Br adsorbed on clean Au(100), coverage 8.9 nm⁻², 1.34 nm^2 surface supercell | r²SCAN+rVV10 (remark: a rebuilt layer, which a real surface needn't reach; from a provisional projection) | mean Br-Au ICOHP (added Br bonded to 2 Au) -1.66 eV | mean Br-Au bond order ICOBI (added Br bonded to 2 Au) 0.30